Computed values

Q: What does ωB97M-V/SMD//B3LYP-D4 with 12 explicit outer waters give for [TiO(H<sub>3</sub>SiO<sub>4</sub>)(OH)<sub>2</sub>]- (solvent: water) (tetrahedral, singlet, ligand bound by 1 O, protonated at O ×3; ligand, in any protonation state: silicate)?
A: The total IAO charge on the outer water molecules is -0.12 e.

Q: What does rev-vdW-DF2 give for the reaction Ti(N(CH3)2)2* + H* → Ti(N(CH3)2)* + HN(CH3)2* on Si/Ti-terminated Ti5Si3(0001) (remark: the program warned about an electronic state; the saddle is only one stage's, and another may be higher; DFT didn't follow the whole path)?
A: The d<sub>TS</sub>(Ti-N), breaking bond is 2.23 Å, the transition-state N–H distance for the bond being formed is 1.33 Å, the abs(ν<sub>imag</sub>) at the TS, rigid slab is 1173 cm-1, the net Bader charge of the adsorbate at the transition state is 0.12 e and the ZPE(TS) − ZPE(reactant state) is 0.02 eV.

Q: What does rev-vdW-DF2 give for AlCl4 adsorbed on Al-terminated RuAl(100)?
A: The shortest Al–Ru bond length between adsorbate and surface is 2.57 Å, the nearest-neighbor distance from adsorbate Al to surface Al is 2.81 Å, the shortest Cl–Al bond length between adsorbate and surface is 2.36 Å and the r<sub>max</sub>(Al–Cl), adsorbate-internal bonds is 2.39 Å.

Q: What does r2SCAN on r2SCAN+rVV10 geometries give for a surface O atom (bonded to 2 Hf, and to Ga of the adsorbate; level with the adsorbate-free surface's top heavy atom) beside intact adsorbed GaMe3 on pristine (-111) facet of m-HfO<sub>2</sub> (at a coverage of 0.76/nm²)?
A: The ground-state Bader charge of O is -1.28 e and the final-state partial charge on O from Bader analysis, including the charge of the core hole is -0.78 e.

Task: estimate the scalar-relativistic MP2 result for an isolated pair of neutral Co and Tl atoms (lowest electronic state found, relative to the separate atoms) (remark: not checked against measurements; lacks spin-orbit coupling, which matters here; less sure, as one determinant describes the pair poorly; far from CCSD(T), as second order isn't enough).
Answer: interatomic potential at 1.5 Å 19.27 eV

Task: estimate the optB88-vdW//rev-vdW-DF2 result for the elementary step CH<sub>3</sub>N(CH<sub>2</sub>)CH<sub>2</sub>* → CH<sub>3</sub>N(CH)CH<sub>2</sub>* + H* at the Al/Ir-terminated (110) surface of IrAl (remark: not checked against measurements).
Answer: reaction energy for separately adsorbed reactants and products -0.14 eV

Q: What does LAK on r2SCAN geometries give for a Ga atom (neighbours O at 1.82, 1.84, 1.88 and 1.88 Å; nearest metal Zn at 3.01 Å; 2.92 Å from the defect) at interstitial H (charge 0; as H on metal; nearest metals Zn at 1.8 Å, Ga at 2.6 Å, Ga at 2.7 Å, Ga at 2.9 Å and Zn at 3.1 Å) in amorphous In-Ga-Zn oxide (In:Ga:Zn = 2:3:1) (remark: a learned potential made the glass; the isotropic part lacks core polarization; this form is never the stable one in HSE06)?
A: The isotropic hyperfine coupling a<sub>iso</sub> of gallium-69 is -29.2 MHz, the smallest-magnitude ⁶⁹Ga A-tensor principal value is -28.2 MHz, the ⁶⁹Ga hyperfine tensor eigenvalue of second-largest magnitude is -28.7 MHz and the largest-magnitude principal component of the gallium-69 hyperfine interaction is -30.6 MHz.

Q: What does r2SCAN with half a core hole give for an O atom (neighbours Ga at 1.81 Å (which has 4 O), In at 2.07 Å (6 O), In at 2.26 Å (6 O)) in amorphous InGaZnO4 (cooled at 270 K/ps) (defect-free, quenched sample 1, 1 eV broadening, energy scale calibrated to ZnO's measured peak) (remark: such values missed their lab check; a learned potential made the glass)?
A: The X-ray absorption onset E<sub>onset</sub> at the O K edge (0.25 Mb criterion) is 531.58 eV, the centre of gravity of the oxygen K-edge X-ray absorption spectrum over 528–548 eV is 538.73 eV, the oxygen K-edge absorption peak energy (1st of 3 peaks) is 533.3 eV, the position of the 2nd of 3 oxygen K-edge absorption peaks is 537.0 eV and the photon energy at the 3rd of 3 O K-edge absorption maxima is 540.1 eV.

Task: estimate the rev-vdW-DF2 result for disilazane adsorbed on bare Cu(111) (coverage 1.14 × 10¹⁴ cm⁻², molecular state).
Answer: shortest bond from adsorbate Si to surface Cu 2.40 Å

Q: What does PBE0-D3(BJ) give for the gas-phase reaction Sc(NMe2)3 + NH3 → Sc(NH2)(NMe2)2 + HNMe2?
A: The size of the imaginary frequency along the reaction coordinate at the transition state is 1306 cm-1, the d<sub>TS</sub>(N-H), breaking bond is 1.297 Å, the d<sub>TS</sub>(Sc-N), breaking bond is 2.181 Å, the length of the incipient N-H bond at the first-order saddle point is 1.337 Å and the length of the incipient Sc-N bond at the first-order saddle point is 2.202 Å.

Task: estimate the r2SCAN meta-GGA result for a defect pair of an O monovacancy and a substitutional Zn impurity at the Al site in α-aluminum(III) oxide (charge state -1).
Answer: O Bader charge (mean of 2 atoms, 2.8 Å from defect centre) -1.69 e, O Bader charge (mean of 2 atoms, 3.0 Å from defect centre) -1.70 e, net Bader charge of one oxygen atom located 3.1 Å from the centre of the defect -1.71 e, O Bader charge (mean of 2 atoms, 3.3 Å from defect centre) -1.67 e, net Bader charge of one aluminum atom located 3.4 Å from the centre of the defect 2.53 e and net Bader charge of one aluminum atom located 3.8 Å from the centre of the defect 2.52 e

Q: What does r2SCAN meta-GGA give for wurtzite ZnO with Be on 33.3% of the cation sites (stress-free, one quasi-random Zn32Be16O48 cell, single domain) (remark: the same calculation in r2SCAN+rVV10 missed its lab check)?
A: The d33 is 6.2 pm/V, the d31 is -3.3 pm/V, the d15 is -6.4 pm/V and the d<sub>33,f</sub> with in-plane substrate clamping, along c is 3.28 pm/V.

Task: estimate the HSE06 on r2SCAN+rVV10 geometries result for wurtzite GaN with Er on 50% of the cation sites (stress-free, one quasi-random Ga24Er24N48 cell, lowest unconstrained path found for polarization reversal in 48 formula units) (remark: not checked against measurements; the saddle is unconfirmed).
Answer: polarization reversal barrier 44.7 meV per formula unit

Q: What does PBEsol + Landauer transport give for the (11-22) twin boundary in WC-type WC (remark: the same calculation in r2SCAN missed its lab check on pure metals' clean boundaries)?
A: The Sharvin-corrected specific resistance is 4.70 fΩ m², the mean electron reflection probability is 58.7 % and the Landauer–Büttiker conductance per unit area is 0.1248 ×10¹⁵ S/m².

Q: What does ωB97X-D3(BJ) give for gaseous As(vinyl)3 (name: trivinylarsine)?
A: The zero point energy (ZPE) is 3.496 eV.

Task: estimate the r2SCAN meta-GGA result for polar orthorhombic (Pca21) ZrO2 with Y on 3.12% of the cation sites, Sc on 3.12% of the cation sites and compensating vacancies on 1.56% of the O sites (stress-free, one quasi-random Zr30YScO63 cell, uniform polarization reversal with the polar and spacer layers swapping roles) (remark: not checked against measurements).
Answer: polarization reversal barrier 35.2 meV per formula unit, energy of the polarization-reversed state with respect to the starting state, for a fixed dopant arrangement 17.0 meV per formula unit and c-axis spontaneous polarization, half the polarization change on switching 46.6 μC/cm2